Sn₄Mg [P2₁/c, no. 14] by r2SCAN -> formation energy per atom 0.08 eV per atom
BaLa3Te4 [Cmmm] by r2SCAN+rVV10 -> formation energy per atom -1.88 eV per atom
(NH4)2Fe3(P2O7)2·2H2O [P21/c] by r2SCAN+U+rVV10 -> formation energy per atom -1.61 eV per atom
Ga₅Rh₆Hf [Cmmm, no. 65] by r2SCAN -> formation energy per atom -0.81 eV per atom
HfPd₂Sb [P4/mmm, no. 123] by r2SCAN -> formation energy per atom -0.62 eV per atom
Au₃Cu₄ [Immm, no. 71] by r2SCAN -> formation energy per atom -0.05 eV per atom
Cu₂RhMg₈ [C2/m, no. 12] by r2SCAN -> formation energy per atom -0.12 eV per atom
Ti₄Ag₃LaO₁₂ [Im3̄, no. 204] by r2SCAN -> formation energy per atom -2.52 eV per atom
IrW₄Ta₅ [P4/mmm, no. 123] by r2SCAN -> formation energy per atom -0.21 eV per atom
InBa₂N [Cmcm, no. 63] by r2SCAN+rVV10 -> formation energy per atom -0.59 eV per atom
Sn₂YBa₃O₉ [P3̄m1, no. 164] by r2SCAN -> formation energy per atom -2.66 eV per atom
Co₂Sc₅As [I4/mcm, no. 140] by r2SCAN -> formation energy per atom -0.50 eV per atom
InPt₂La₆ [C2/m, no. 12] by r2SCAN -> formation energy per atom -0.70 eV per atom
Be₂PuLiH₈ [P3̄, no. 147] by r2SCAN -> formation energy per atom -0.33 eV per atom
ScTl₂LiBr₆ [P2₁/c, no. 14] by r2SCAN+rVV10 -> formation energy per atom -1.52 eV per atom
HfSr₄P₄ [P4̄3n, no. 218] by r2SCAN+rVV10 -> formation energy per atom -1.33 eV per atom